## cubic F₆K₂Mn, Cs atom occupying a K lattice site, on 1 of 8 sublattice sites
PBEsol results
net magnetic moment of the simulation cell (spin only): 12 Bohr magnetons
maximum spin magnetic moment on a single atom: 2.484 Bohr magnetons

## C₂CdO₄ [P2₁/c], P atom occupying a C lattice site, on 1 of 8 sublattice sites
PBEsol results
net magnetic moment of the simulation cell (spin only): 1 Bohr magnetons
maximum spin magnetic moment on a single atom: 0.151 Bohr magnetons

## CsK2CdF5 [Immm], neutral F vacancy (next to 1 Cd), 36-atom cell
r2SCAN results
net magnetic moment of the simulation cell (spin only): 1 Bohr magnetons
maximum spin magnetic moment on a single atom: 0.121 Bohr magnetons

## B₂Li₂S₅ [Cmcm], C atom occupying a B lattice site, on 1 of 8 sublattice sites
r2SCAN results
net magnetic moment of the simulation cell (spin only): 1 Bohr magnetons
maximum spin magnetic moment on a single atom: 0.394 Bohr magnetons

## In2Ga2P3As [Pm], neutral Ga-on-P antisite (site 3 of 6), 32-atom cell
TM results
remark: doubtful
net magnetic moment of the simulation cell (spin only): 0.145 Bohr magnetons
maximum spin magnetic moment on a single atom: 0.021 Bohr magnetons

## K₂Li₂Te₄Zr [C222], Nb atom occupying a Zr lattice site, on 1 of 4 sublattice sites
PBEsol results
net magnetic moment of the simulation cell (spin only): 1 Bohr magnetons
maximum spin magnetic moment on a single atom: 0.623 Bohr magnetons

## Br₃InMg [Pnma], neutral In on the Mg site, 40 atoms per supercell
AM05 results
remark: doubtful
net magnetic moment of the simulation cell (spin only): 0.319 Bohr magnetons
maximum spin magnetic moment on a single atom: 0.114 Bohr magnetons

## Na2ScCrSe4 [P2/m], Cl substituting for Se (next to 1 Cr, 3 Na and 2 Sc), 1 in 16
LDA results
net magnetic moment of the simulation cell (spin only): 13 Bohr magnetons
maximum spin magnetic moment on a single atom: 3.507 Bohr magnetons

## O₁₁SrTa₄ [P6₃22], Pd atom occupying a Ta lattice site (site 1 of 2), on 1 of 8 sublattice sites
PBEsol results
net magnetic moment of the simulation cell (spin only): 1 Bohr magnetons
maximum spin magnetic moment on a single atom: 0.256 Bohr magnetons

## wurtzite CdS, Fe atom occupying a Cd lattice site, on 1 of 18 sublattice sites
r2SCAN+rVV10 results
net magnetic moment of the simulation cell (spin only): 4 Bohr magnetons
maximum spin magnetic moment on a single atom: 3.445 Bohr magnetons

## H₂O₁₃Ti₆ [C2/m], neutral Ti-site vacancy (site 3 of 3), 42 atoms per supercell
optB86b-vdW results
net magnetic moment of the simulation cell (spin only): 0.000 Bohr magnetons
maximum spin magnetic moment on a single atom: 0.000 Bohr magnetons

## GeO₃Zn ilmenite, Nb atom occupying a Ge lattice site, on 1 of 8 sublattice sites
r2SCAN results
net magnetic moment of the simulation cell (spin only): 0.926 Bohr magnetons
maximum spin magnetic moment on a single atom: 0.490 Bohr magnetons

## Pb4S2SeTe [P4mm], Sb substituting for Te, 1 in 4
LDA results
remark: doubtful
net magnetic moment of the simulation cell (spin only): 0.004 Bohr magnetons
maximum spin magnetic moment on a single atom: 0.001 Bohr magnetons

## Ga3AlP3Sb [Pmm2], neutral Al-on-Sb antisite, 32-atom cell
r2SCAN+D4 results
remark: doubtful: the moment doesn't fit the electron count, so bands are partly filled on this k-mesh
net magnetic moment of the simulation cell (spin only): 0.667 Bohr magnetons
maximum spin magnetic moment on a single atom: 0.081 Bohr magnetons

## Zn5SSe2Te2 [I-4m2], Sb substituting for Zn (next to 4 Te), 1 in 15
r2SCAN+D3(BJ)-ATM results
net magnetic moment of the simulation cell (spin only): 1 Bohr magnetons
maximum spin magnetic moment on a single atom: 0.317 Bohr magnetons

## Ag₂AlS₄Tl [I4̄], Zn atom occupying an Ag lattice site (site 1 of 2), on 1 of 8 sublattice sites
DD-RSH-CAM results
remark: doubtful
net magnetic moment of the simulation cell (spin only): 0.000 Bohr magnetons
maximum spin magnetic moment on a single atom: 0.000 Bohr magnetons

## Cu2B2SSe3 [C2], P substituting for S, 1 in 4
LDA results
remark: doubtful
net magnetic moment of the simulation cell (spin only): 0.073 Bohr magnetons
maximum spin magnetic moment on a single atom: 0.019 Bohr magnetons

## LiO₆Pb₂Ru [P2₁/c], S atom occupying an O lattice site (site 3 of 3), on 1 of 24 sublattice sites
HISS results
net magnetic moment of the simulation cell (spin only): 6.105 Bohr magnetons
maximum spin magnetic moment on a single atom: 1.706 Bohr magnetons

## Mo₂O₈Zr [P3̄m1], Cu atom occupying a Mo lattice site, doped with 25% copper
r2SCAN+D3(BJ) results
net magnetic moment of the simulation cell (spin only): 5.001 Bohr magnetons
maximum spin magnetic moment on a single atom: 1.200 Bohr magnetons

## GeI₂La₂ [R3̄m], Te atom occupying an I lattice site, doped with 12.5% tellurium
LDA results
remark: doubtful: the moment doesn't fit the electron count, so bands are partly filled on this k-mesh
net magnetic moment of the simulation cell (spin only): 0.556 Bohr magnetons
maximum spin magnetic moment on a single atom: 0.186 Bohr magnetons

## AlGa₅P₅Sb [Pmm2], neutral Ga on the P site (site 2 of 5), 24 atoms per supercell
r2SCAN+D4 results
remark: doubtful
net magnetic moment of the simulation cell (spin only): 0.403 Bohr magnetons
maximum spin magnetic moment on a single atom: 0.079 Bohr magnetons

## Cu₂MgSnTe₄ [I4̄2m], Nb atom occupying a Sn lattice site, on 1 of 4 sublattice sites
r2SCAN+rVV10 results
net magnetic moment of the simulation cell (spin only): 1 Bohr magnetons
maximum spin magnetic moment on a single atom: 0.874 Bohr magnetons

## CaV2O6 [C2/m], Pb substituting for V, 1 in 6
PBEsol+SOC results
net magnetic moment of the simulation cell (spin only): 0.999 Bohr magnetons
maximum spin magnetic moment on a single atom: 0.658 Bohr magnetons
magnitude of the largest atomic orbital magnetic moment: 0.001 Bohr magnetons

## CaK₂O₄Sn [P2/m], neutral K on the Ca site, 32 atoms per supercell
LDA results
net magnetic moment of the simulation cell (spin only): 1 Bohr magnetons
maximum spin magnetic moment on a single atom: 0.179 Bohr magnetons